Simulation summary

- Sr3Ir4Si4 (space group Immm): r²SCAN real part of the dielectric function at 633 nm -1.4, dielectric loss factor ε″ at 633 nm wavelength 18
- SrCaRhGa (space group R3m): r2SCAN+rVV10 average Bader volume per Sr atom 30.5 Å³, average Bader volume per Ca atom 30.9 Å³, average Bader volume per Rh atom 35.3 Å³, average Bader volume per Ga atom 23.8 Å³
- Ca2PtAs2 (space group C2/m): r²SCAN reflectance at a wavelength of 450 nm 37 %, reflectance at a wavelength of 550 nm 39 %, reflectance at a wavelength of 633 nm 40 %, reflectance at a wavelength of 650 nm 40 %
- Hf4Rh12P (space group Im-3m): r²SCAN DOS at EF with SOC 0.74 per eV per atom, binding energy per atom relative to free atoms (SOC included) 6.17 eV per atom
- CaAlAs (space group Cmcm): r²SCAN V/N 24.2 Å³/atom
- Y4Ga2O9 (space group P21/c): r²SCAN stiffness coefficient c46 3.3 GPa
- Nb2RhIr (space group P4/mmm): r²SCAN reflectance at a wavelength of 450 nm 64 %, reflectance at a wavelength of 550 nm 60 %, reflectance at a wavelength of 633 nm 56 %, reflectance at a wavelength of 650 nm 56 %
- Hf4FeNiP2 (space group Pm): r²SCAN V/N 16.3 Å³/atom